Task: estimate the r2SCAN result for a monoclinic KSe<sub>8</sub>Ti<sub>5</sub>(20-1) slab (C2/m, No. 12).
Answer: γ$_{surf}$ 0.2 J m⁻²

Q: What does r²SCAN+rVV10 give for SiTe$_{2}$ (No. 199)?
A: The enthalpy of formation is 0.0 eV per atom.